LDA gives the (100) surface of BaRuP in P4/nmm (6.0 Å film) a calculated band gap of 0.00 eV.
PBEsol+DMFT gives Nb8Ir in Fmmm a calculated band gap of 0.00 eV.